Calculated properties

Formula & Space group & System & Theory & Remark & Result \\
\hline
ordered ZnSe0.75S0.25 & R3m & - & r2SCAN & - & thermal expansion at 300 K (a) 7.8 ppm/K; thermal expansion at 300 K (b) 7.8 ppm/K; thermal expansion at 300 K (c) 7.6 ppm/K \\
AgGaSeTe & Cc & hole transport & r2SCAN with spin–orbit coupling & The undoped crystal's own electrons and holes change the coefficient by 10 μV/K or more up to 10¹⁸ per cm³ at 900 K, and the second set's often at heavier doping and lower temperature too. Those values hang on the gap, and on giving electrons and holes the same relaxation time. r2SCAN usually makes a gap too narrow. HSE06 gives these bands a gap of 1.20 eV & Seebeck coefficient at 300 K (doping 1e+18 per cm³) 378 μV/K; Seebeck coefficient at 300 K (doping 1e+19 per cm³) 201 μV/K; Seebeck coefficient at 300 K (doping 1e+20 per cm³) 98 μV/K; Seebeck coefficient at 300 K (doping 1e+21 per cm³) 49 μV/K \\
YF3 & P63/m & at 600 K & r2SCAN & - & frequency below which heat is carried (50%) 71 cm-1; frequency below which heat is carried (90%) 200 cm-1 \\
BiInLa2O7 & Imma & - & r2SCAN with spin–orbit coupling & - & undoped carriers of each sign (900 K) 1.6e+16 per cm³ \\